{"compound": "YZr2Rh2", "space_group": "I4/mmm", "method": "r2SCAN meta-GGA", "electronic DOS at the Fermi energy [per eV per atom]": 0.69}